With the study of a defect (r²SCAN, against HSE06's band edges, with one trapped carrier's self-interaction removed), we obtain for a beryllium-for-aluminum substitution in CsRbTlAlO$_{4}$ in I$\bar{4}$, tetragonal a dopant's formation energy in mid-gap of 1.31 eV.
With the study of a defect (r²SCAN, against HSE06's band edges), we obtain for a zirconium-for-tantalum substitution in Ta$_{2}$O$_{5}$ in I$\bar{4}$, tetragonal a dopant's formation energy in mid-gap of 0.78 eV.
Calculations on an indium-for-tin substitution in Sc$_{2}$Sn$_{3}$Br$_{12}$ in Ia$\bar{3}$d, cubic with the study of a defect (r²SCAN+rVV10, against HSE06's band edges) yield a dopant's formation energy in mid-gap of 0.33 eV.
With the study of a defect (r²SCAN, against HSE06's band edges, with one trapped carrier's self-interaction removed), we obtain for a lithium-for-zinc substitution in Rb$_{2}$Zn$_{2}$O$_{3}$ in P2$_{1}$/c, monoclinic a dopant's formation energy in mid-gap of 0.12 eV.